{"formula": "VSnO4", "sg": "Pmc21", "xc": "r2SCAN-L", "CBM effective mass [m0]": 2.00}
{"formula": "SrNiF6", "sg": "R-3", "xc": "r²SCAN", "remark": "doubtful", "CBM effective mass [m0]": 3.86}
{"formula": "MgPb4S3Se2", "sg": "I4mm", "case": "shear strain of +4.5% between the [100] and [001] directions", "xc": "r2SCAN+rVV10", "remark": "doubtful: the cells may differ in a second way, such as a distortion that only some of them made, so their differences needn't come from the stated change", "CBM effective mass [m0]": 0.34}
{"formula": "benzonitrile (C7H5N)", "sg": "Pc", "xc": "HISS+SOC", "CBM effective mass [m0]": 1.94}
{"formula": "thiourea (CH4N2S)", "sg": "Pnma", "case": "at 6 GPa", "xc": "HSE06+D3", "CBM effective mass [m0]": 1.15}
{"formula": "Pb2LiRbS3", "sg": "Cm", "xc": "r²SCAN", "remark": "doubtful: it relaxed to a cell whose proportions differ from the given one's by over 8%", "CBM effective mass [m0]": 0.73}
{"formula": "H6VO3F3", "sg": "R3m", "xc": "PBEsol", "remark": "doubtful: the gap is so narrow that the bands may be inverted", "CBM effective mass [m0]": 7.54}
{"formula": "C10H12N2O8Te2", "sg": "P-1", "xc": "rVV10", "remark": "doubtful", "CBM effective mass [m0]": 3.08}
{"formula": "phosphorus trifluoride (PF3)", "sg": "Ama2", "case": "(100) in-plane biaxial strain of +1.5%, no out-of-plane cell relaxation", "xc": "HSE06+D3", "CBM effective mass [m0]": 1.78}
{"formula": "zinc cyanamide (ZnCN2)", "sg": "P6_3/mmc", "xc": "HSE06", "CBM effective mass [m0]": 0.48}
{"formula": "ordered BeZn0.5Hg2.5S4", "sg": "C2", "xc": "PBEsol", "CBM effective mass [m0]": 0.10}
{"formula": "CuLu5Se6S2", "sg": "R3m", "xc": "r²SCAN", "CBM effective mass [m0]": 0.46}
{"formula": "W2SnO8", "sg": "P-3m1", "xc": "LDA+U", "remark": "doubtful", "CBM effective mass [m0]": 2.49}
{"formula": "SnAlTe3", "sg": "P-31m", "xc": "PBEsol+D3", "CBM effective mass [m0]": 0.08}
{"formula": "LiZnBN2", "sg": "I-4m2", "xc": "AM05+U", "CBM effective mass [m0]": 0.45}
{"formula": "C26H16O2", "sg": "P2_1/c", "xc": "HSE06+D3(BJ)", "remark": "doubtful: the cell isn't fully relaxed", "CBM effective mass [m0]": 1.30}
{"formula": "SrLi2GeSe4", "sg": "I-42m", "xc": "AM05", "CBM effective mass [m0]": 0.39}
{"formula": "rock-salt aluminum nitride", "case": "under uniaxial strain of -1% in the [110] direction", "xc": "LDA", "remark": "doubtful", "CBM effective mass [m0]": 0.41}
{"formula": "Ag2PbGeO4", "sg": "I222", "case": "at 8 GPa", "xc": "PBEsol", "CBM effective mass [m0]": 0.73}
{"formula": "Au2MgSiSe4", "sg": "I-42m", "xc": "r²SCAN", "remark": "doubtful: the gap is so narrow that the bands may be inverted", "CBM effective mass [m0]": 0.05}
{"formula": "chlorogermane (GeH3Cl)", "sg": "Cmc2_1", "case": "at 1 GPa", "xc": "r2SCAN+D3(BJ)", "CBM effective mass [m0]": 0.52}
{"formula": "ordered In0.6Al0.4P0.2Sb0.8", "sg": "C2", "xc": "PBEsol", "CBM effective mass [m0]": 0.04}
{"formula": "ZnPtC4N4", "sg": "P4_2/mcm", "case": "at 3 GPa", "xc": "r²SCAN", "CBM effective mass [m0]": 1.58}
{"formula": "CuCNS", "sg": "P6_3mc", "case": "shear strain of +3.38% between the [0001] and [11-20] directions", "xc": "PBEsol+D3(BJ)", "CBM effective mass [m0]": 0.83}